Calculated properties

WSeS (P-3m1) by HSE06, with r²SCAN's spin-orbit correction -> theoretical photodiode E_g 1.34 eV
lanthanum phosphate (P2_1/c), wavelength: 193, thickness: 1000, diameter: 30, bias: 2, gap: HSE06, bands: hse06 by HSE06, with r²SCAN's spin-orbit correction -> theoretical photodiode E_g 7.46 eV
BiO4Rb3 (R3c), wavelength: 295, thickness: 2000, diameter: 50, bias: 3, gap: HSE06, bands: semilocal by HSE06, with r²SCAN's spin-orbit correction -> theoretical photodiode E_g 3.30 eV
BaZn(BO3)F (P-6) by HSE06, with r²SCAN's spin-orbit correction -> theoretical photodiode E_g 5.46 eV
scheelite-type sodium pertechnetate by HSE06, with r²SCAN's spin-orbit correction -> theoretical photodiode E_g 4.20 eV
rhombohedral aluminum carbide by HSE06, without spin-orbit coupling -> theoretical photodiode E_g 2.16 eV
Hf3O8Sn (P2) by HSE06, with r²SCAN's spin-orbit correction -> theoretical photodiode E_g 5.52 eV
neodymium oxychloride (P4/nmm) by HSE06, without spin-orbit coupling (remark: 4f levels left out) -> theoretical photodiode E_g 6.06 eV
rock salt sodium bromide (Fm-3m), wavelength: 193, thickness: 2000, diameter: 50, bias: 3, gap: HSE06, bands: semilocal, hole mobility: 20 by HSE06, with r²SCAN's spin-orbit correction (remark: with an input set by hand) -> theoretical photodiode E_g 5.33 eV
germanium disulfide (R-3m) by HSE06, with r²SCAN's spin-orbit correction -> theoretical photodiode E_g 1.40 eV
BaSr2O3 (P-3m1), wavelength: 248, thickness: 2000, diameter: 80, bias: 5, gap: G0W0, bands: semilocal by G0W0@r²SCAN, with r²SCAN's spin-orbit correction -> theoretical photodiode E_g 4.80 eV
O6Si2Zr (C2/c) by HSE06, with r²SCAN's spin-orbit correction -> theoretical photodiode E_g 6.79 eV
2H-LiNbSe2 (P63/mmc) by HSE06, with r²SCAN's spin-orbit correction -> theoretical photodiode E_g 1.01 eV
SbSeSi (Pnna) by HSE06, with r²SCAN's spin-orbit correction -> theoretical photodiode E_g 2.03 eV
O8SnZr3 (P-1), wavelength: 193, thickness: 1000, diameter: 30, bias: 2, gap: HSE06, bands: semilocal by HSE06, with r²SCAN's spin-orbit correction -> theoretical photodiode E_g 4.90 eV
LiSe2Tb (R-3m) by HSE06, without spin-orbit coupling (remark: 4f levels left out) -> theoretical photodiode E_g 2.30 eV
Ag2Ba2Se3 (C2/m) by HSE06, with r²SCAN's spin-orbit correction -> theoretical photodiode E_g 2.01 eV
copper(I) sulfide (P4_32_12), wavelength: 530, thickness: 500, diameter: 5, bias: 0, gap: HSE06, bands: semilocal, hole mobility: 2.7 by HSE06, without spin-orbit coupling (remark: with an input set by hand) -> theoretical photodiode E_g 1.47 eV
CeCuRbSe3 (Cmcm) by HSE06, with r²SCAN's spin-orbit correction -> theoretical photodiode E_g 1.55 eV
B4MoY (Pbam) by HSE06, with r²SCAN's spin-orbit correction -> theoretical photodiode E_g 0.52 eV
Ga2Se3TeZn (P2/m) by HSE06, with r²SCAN's spin-orbit correction -> theoretical photodiode E_g 1.13 eV
Zn3BeS4 (R3m) by HSE06, without spin-orbit coupling -> theoretical photodiode E_g 3.83 eV
Ba2MgTe3 (Pnma) by HSE06, with r²SCAN's spin-orbit correction -> theoretical photodiode E_g 2.06 eV
arsenopyrite (iron arsenic sulfide), wavelength: 850, thickness: 2000, diameter: 20, bias: 3, gap: HSE06, bands: semilocal by HSE06, with r²SCAN's spin-orbit correction -> theoretical photodiode E_g 1.30 eV